With MACE-MPA-0 (machine-learned potential), we obtain for rhombohedral Al$_3$Co in R-3m, rhombohedral a C$_{44}$ of 41.81 GPa, a polycrystalline Poisson's ratio ν (Hill average) of 0.311, a longitudinal sound velocity v$_l$ (polycrystalline) of 6.110 km/s, an aggregate shear-wave velocity V$_S$ of 3.201 km/s and a Debye characteristic temperature from elastic data of 440.6 K.

Calculations on zinc-blende Si$_{0.5}$Sn$_{0.5}$ with DFT-PBEsol yield a C$_{44}$ of 47.93 GPa, a polycrystalline Poisson's ratio ν (Hill average) of 0.243, a Vickers hardness H$_V$ from an empirical formula of 5.791 GPa, a longitudinal sound velocity v$_l$ (polycrystalline) of 4.994 km/s, an aggregate shear-wave velocity V$_S$ of 2.911 km/s and a Debye characteristic temperature from elastic data of 320.7 K.

Calculations on B2 RuAl in Pm-3m, cubic with DFT-PBEsol yield a C$_{44}$ of 136.7 GPa.

Calculations on hexagonal MgAgY in P-62m, hexagonal with PET-MAD-S 1.6 (machine-learned potential) yield a C$_{44}$ of 28.57 GPa, a polycrystalline Poisson's ratio ν (Hill average) of 0.365, a longitudinal sound velocity v$_l$ (polycrystalline) of 3.646 km/s, an aggregate shear-wave velocity V$_S$ of 1.678 km/s and a Debye characteristic temperature from elastic data of 197.2 K.